{"compound": "ErCuSi", "space_group": "P63/mmc", "system": "Lu substituting for Er, 1 in 8", "method": "HSEsol", "spin polarization near the Fermi level [%]": 17.39, "M_tot per cell [μ_B]": 21.33, "max. atomic spin moment ms [μ_B]": 3.033}
{"compound": "Sc2SbTe", "space_group": "R-3m", "system": "V_Sc^0 defect, 28 atoms/cell", "method": "r2SCAN+D3(BJ)-ATM", "DOS near EF (about ±0.4 eV) [states/eV per atom]": 0.400}
{"compound": "SnSi5C6", "space_group": "R3", "method": "r²SCAN", "formation energy from the elements [eV per atom]": -0.1}
{"compound": "Ti2Sn", "space_group": "I4/mmm", "system": "neutral Ti-on-Sn antisite, 27-atom cell, Sn-rich", "method": "N12", "remark": "doubtful: it includes the strain energy of another functional's geometry", "defect formation enthalpy ΔHf [eV]": 2.0}
{"compound": "Sn8Cu5Au3", "space_group": "P-3m1", "method": "r²SCAN", "DOS near EF (about ±0.4 eV) [states/eV per atom]": 0.324}
{"compound": "SnSi4", "space_group": "Cm", "method": "r²SCAN", "lattice constant a [Å]": 6.925, "unit-cell parameter b [Å]": 20.08, "length of lattice vector c [Å]": 4.001}
{"compound": "BiYAl2O6", "space_group": "Cm", "method": "MS1", "calculated VBM–CBM gap [eV]": 2.9}
{"compound": "InZn2Sb2", "space_group": "P-3m1", "system": "(11-20) face, 4.3 Å thick film", "method": "GGA-PBEsol", "DOS near EF (about ±0.2 eV) [states/eV per atom]": 0.356}